r2SCAN+rVV10 with HSE06 band edges predicts that Ca$_3$BN$_3$(110) [P4/mmm]/TaON(100) [P2$_1$/c] has a valence band step from TaON to Ca$_3$BN$_3$ of 2.47 eV and a conduction band step from TaON to Ca$_3$BN$_3$ of 0.681 eV.
r2SCAN+rVV10 predicts that Ag$_2$ZnSnS$_4$(001) [I$\bar{4}$2m] on a ZnO(11$\bar{2}$0) [P6$_3$mc] substrate has a separation work of 1.03 J m⁻², a shortest interatomic distance across the interface of 2.21 Å and an interface dipole barrier of -0.742 eV.
r2SCAN+rVV10 predicts that CdF$_2$(110) [Fm$\bar{3}$m] on a BaWO$_4$(001) [I4$_1$/a] substrate has a separation work of 0.744 J m⁻², a shortest interatomic distance across the interface of 2.21 Å and an interface dipole barrier of -0.748 eV.
r2SCAN+rVV10 gives Hf$_2$S(0001) [P6$_3$/mmc] on a ZnTe(110) [F$\bar{4}$3m] substrate (remark: this method failed a lab check: work of separation) a separation work of 2.26 J m⁻².
r2SCAN+rVV10 gives NiBr$_2$(0001) [R$\bar{3}$m] on a MoSe$_2$(0001) [P6$_3$/mmc] substrate a separation work of 0.248 J m⁻², a shortest interatomic distance across the interface of 3.62 Å and an interface dipole barrier of 0.0289 eV.
DFT (r2SCAN) predicts that RbScO$_2$ in P6$_3$/mmc has a work of adhesion W$_{ad}$ on Ag(001) (r2SCAN) of 0.30 J m⁻², a r2SCAN interface energy with Ag(001) of 1.33 J m⁻² and a wetting ratio with the silver (001) surface calculated using the r²SCAN meta-GGA of 0.15.
r2SCAN+rVV10 predicts that Ho$_2$O$_2$Se(01$\bar{1}$1) [P$\bar{3}$m1] on a CoSb$_3$(110) [Im$\bar{3}$] substrate has a shortest interatomic distance across the interface of 1.81 Å.
r2SCAN+rVV10 predicts that Pd$_4$S(001) [P$\bar{4}$2$_1$c] on a BN(100) [F$\bar{4}$3m] substrate (remark: this method failed a lab check: work of separation) has a separation work of 3.63 J m⁻².
HSE06+SOC predicts that Al0.375Ga0.625As/ZnSe on GaAs(110) has a valence band step from ZnSe to Al$_{0.375}$Ga$_{0.625}$As of 0.809 eV, a computed band gap of Al$_{0.375}$Ga$_{0.625}$As of 1.81 eV and a computed band gap of ZnSe of 2.32 eV.
r2SCAN+rVV10 gives CaCd$_2$P$_2$(0001) [P$\bar{3}$m1] on a SrIn$_2$P$_2$(0001) [P6$_3$/mmc] substrate a shortest interatomic distance across the interface of 2.77 Å and an interface dipole barrier of -0.816 eV.
DFT (r2SCAN) gives HgNi$_2$S$_3$ in P$\bar{3}$m1 a net spin moment of 0.00 μB per atom.
r2SCAN with hybrid band edges predicts that a-Tb$_2$O$_3$ in contact with GaN (remark: a learned potential made the glass; this method failed a lab check: barrier for electrons; 4f levels left out) has a conduction band offset (Tb$_2$O$_3$ minus GaN) of 0.916 eV.